Crystal & System & Method & Remark & Impurity segregation energy at its preferred segregation site, relative to its preferred site in bulk rhodium (negative if bound) [eV] \\
\hline
H-doped Σ9 (221)[1-10] symmetric tilt grain boundary in fcc Rh & segregant areal density 1.15 nm^-2 & DFT (PBEsol) & the same calculation in r2SCAN missed its lab check & -0.34 \\